Interstitial C next to interstitial N in diamond cubic Si in Fd-3m (charge -1, Cs symmetry, local vibrational mode: the highest of 6, mainly a stretch of Si-C) was studied in DFT (r2SCAN), where its harmonic vibrational wavenumber equals 1157 cm^-1, its harmonic vibrational frequency (64-site supercell, single k-point) equals 1160 cm^-1, its harmonic frequency ω with nitrogen-15 substituted for the defect's nitrogen-14 atom equals 1154 cm^-1, its harmonic wavenumber ν̃ with the defect's carbon-12 atom replaced by carbon-13 equals 1123 cm^-1 and its wavenumber ν̃ in the harmonic approximation (Si-30 replacing one Si-28 atom 1.77 Å away from the defect's C) equals 1155 cm^-1.

a free-standing (011) slab of antipolar orthorhombic (Pbca) HfO<sub>2</sub> with 12 cation layers (Miller indices referred to a 10.0 × 5.2 × 5.0 Å cell, clean surface) was studied in one-shot HSE06 on r2SCAN+rVV10 orbitals and geometries (remark: not checked against measurements; the k-mesh can miss a band edge), where its electron affinity E<sub>vac</sub> − E<sub>C</sub> (bulk E<sub>C</sub>, avg. of both faces) equals 1.65 eV.

Within transition-state theory on rev-vdW-DF2//r2SCAN+rVV10, tetrakis(dimethylamido)hafnium adsorbed on a full inhibitor layer of trimethoxy(propyl)silane (bound by Si(nPr)(OMe)3 + H* → SiC5H13O2* + CH4O; 2.8 per nm²) on amorphous SiO2 with 4.1 OH per nm² (1.45 nm² cell, gas at 10 Pa) (remark: not checked against measurements; one patch of a glass that a learned potential made; the slab has a lower form; with estimated vibrations) is found to have a log10 of the equilibrium fractional coverage of the molecular (non-dissociated) precursor state at 250 °C, ignoring its reactions of -10.0.

a short-circuited CoAl(110)/Hf<sub>0.5</sub>Zr<sub>0.5</sub>O<sub>2</sub>(001)/CoAl(110) capacitor with a ferroelectric Pca2_1 film (8 cation layers, ordered cation arrangement, CsCl-type CoAl pseudomorphic to the film, single ferroelectric domain, abrupt junctions, P relative to centrosymmetric cubic fluorite) was studied in RPBE on r2SCAN+rVV10 geometries (remark: the same calculation in r2SCAN+rVV10 missed its lab check; the electrode is strained by up to 6.9%; sensitive to spin; includes any change in the interface's bonding), where its ΔΦ<sub>B</sub> for electrons (P away from electrode − P toward electrode) equals -0.79 eV.

CH<sub>4</sub>* on Cu(111) was studied in optB88-vdW//rev-vdW-DF2 (remark: the same calculation in rev-vdW-DF2 missed its lab check), where its chemisorption or physisorption energy (negative if bound) equals -0.16 eV.

a tetragonal PbTiO<sub>3</sub>(001) thin film (space group P4mm) with silver (001) top and bottom electrodes shorted together (17 cation planes thick, ending in PbO, fcc Ag strained to fit the film, abrupt single-domain model) was studied in TASK on r2SCAN+rVV10 geometries (remark: the same calculation in r2SCAN+rVV10 missed its lab check; the electrode is strained by up to 5.0%; sensitive to the k-mesh; a band edge is near the Fermi level in r2SCAN+rVV10, so carriers may spill into the film; includes any change in the interface's bonding), where its ΔΦ<sub>B</sub> for electrons (P away from electrode − P toward electrode) equals 1.71 eV.

The reaction MoCl5 → MoCl4* + Cl* at a full inhibitor layer of thiophene (bound by thiophene → C4H3S* + ½ H2; 3.9 per nm²), less one molecule per cell, on bare TiN(100) surface (simulation cell cross-section 1.78 nm²) was studied in rev-vdW-DF2//r2SCAN+rVV10 (remark: not checked against measurements; its electronic state is in doubt), where its E<sub>TS</sub> relative to the separated reactants equals -2.85 eV, its increase in TS energy caused by the inhibitor, relative to the uninhibited surface, each at its best site equals 1.98 eV and its adsorbed-product state energy with respect to the isolated reactants equals -3.45 eV.

Within B2GP-PLYP-D3(BJ)//ωB97X-D3(BJ), the gas-phase ion-pair dissociation e⁻ + BrCN → CN⁻ + Br⁺ + e⁻ (parent molecule: cyanogen bromide) (remark: not checked against measurements) is found to have a thermochemical threshold at 0 K of 11.56 eV.

Within DFT (r2SCAN), an O atom (bonded to 3 Ga at 1.81 to 1.97 Å) in amorphous Ga-Zn mixed oxide with a molar Ga-to-Zn ratio of 2:1 (defect-free, melt-quenched sample 2) (remark: such values missed their lab check; a learned potential made the glass) is found to have a ¹⁷O quadrupole coupling C_Q (eQV_zz/h) of 4.63 MHz and an asymmetry η<sub>Q</sub> of the quadrupole coupling tensor of 0.55.

Within RPBE-D3//r2SCAN+rVV10, GaMe3 adsorbed on a free sheet of graphene (molecular adsorption, coverage 0.77 nm⁻²) (remark: not checked against measurements) is found to have an E<sub>slab</sub>+ads − E<sub>slab</sub> − E<sub>ads</sub>,free of -0.48 eV.

the dissociation of Si(CH<sub>3</sub>)<sub>3</sub>(OC(CF<sub>3</sub>)(CHC(CF<sub>3</sub>)(O)))* into Si(CH<sub>3</sub>)<sub>2</sub>(OC(CF<sub>3</sub>)(CHC(CF<sub>3</sub>)(O)))* and CH<sub>3</sub>* on Ru(0001) was studied in harmonic transition-state theory on RPBE//rev-vdW-DF2, where its base-10 logarithm of the per-site reverse rate constant in s⁻¹ at 300 °C and unit coverages equals 0.8 and its log10 of the reactive sticking probability at 300 °C equals -19.3.

Within ωB97M-V/SMD//B3LYP-D4, Si–N bond cleavage by F⁻ in the silicon nitride cluster model Si(NHSiH<sub>3</sub>)<sub>2</sub>F-NHSiH<sub>3</sub> in aqueous solution (3 additional explicit H₂O, etchant at 1 mol L⁻¹, associative reaction path) (remark: this method missed its lab check) is found to have a Gibbs free energy change for forming the third intermediate (adduct) from the isolated reactants at 25 °C of 46.5 kJ mol⁻¹, a free energy of the adduct INT4 relative to the isolated reactants at 25 °C of 43.3 kJ mol⁻¹, a Gibbs free energy change at 25 °C on going from the separated reactants to transition state 4 (breaking of the Si-N bond) of 44.1 kJ mol⁻¹ and a ΔG of the product complex vs. separated reactants (25 °C) of -22.6 kJ mol⁻¹.

Within rev-vdW-DF2, the reaction Ir(C2H4)2(acac)(g) + 0.05072 (CH3)3CNH2(g) → Ir(s) + 19/23 Hacac(g) + 0.2246 CH3CCH(g) + 2 C2H4(g) + 0.05072 HCN(g) + 8/23 CO(g) (Hacac: acetylacetone (enol), acac: acetylacetonate) (remark: this method missed its lab check, putting depositions too far uphill) is found to have a reaction energy without zero-point or thermal corrections of 0.64 eV, a free energy change of the reaction at 200 °C, 1 bar of each gas of -1.42 eV, a free energy change of the reaction at 300 °C, 1 bar of each gas of -1.81 eV and a free energy change of the reaction at 400 °C, 1 bar of each gas of -2.19 eV.

Within DD-PBE0, interstitial H in a-InGaZnO<sub>4</sub> at a reduced density of 4.75 g/cm³ (structure 8, 168 atoms per cell, E<sub>F</sub> = E<sub>C</sub>, μ = ½E(H<sub>2</sub>)) (remark: a learned potential made the glass; not checked against measurements) is found to have a defect formation energy at the lowest-energy site, q = +1 of -0.71 eV and a defect formation energy at the lowest-energy site (q = -1, only the hydride counted for q = -1) of -0.35 eV.

the Sc + Pt system (two neutral atoms in free space) (lowest state identified, negative values mean the platinum end is negative) was studied in scalar-relativistic r2SCAN, where its μ(R = 0.7 Å) equals -3.23 D, its μ(R = 0.8 Å) equals -2.65 D, its μ(R = 0.9 Å) equals -2.99 D, its μ(R = 1 Å) equals -3.66 D, its μ(R = 1.1 Å) equals -4.31 D and its μ(R = 1.2 Å) equals -4.75 D.

the reaction of [NbF<sub>5</sub>(OH)]⁻ with HF in water to give [NbF<sub>6</sub>]⁻ and H<sub>2</sub>O was studied in ωB97M-V/SMD//B3LYP-D4 with no outer waters (remark: not checked against measurements, and ωB97M-V/SMD's mean absolute error on binding constants is 8.1 log units), where its decimal logarithm of the equilibrium constant K at 25 °C equals 6.9 and its standard-state reaction Gibbs free energy (25 °C) equals -39.1 kJ mol⁻¹.